- monoclinic ZrO2, yttrium dopant on a zirconium site (Y_Zr), charge 0, spin 1/2, about C1 symmetry, nucleus: Zr with 7 O at 2.05 to 2.25 Å, 2.17 Å from the atom with the most spin: PBEsol on HSE06 geometries (remark: a lower, rearranged state exists; the isotropic part is numerically unsure by about 3 MHz; the isotropic part lacks core polarization) isotropic component of the ⁹¹Zr hyperfine tensor 7.11 MHz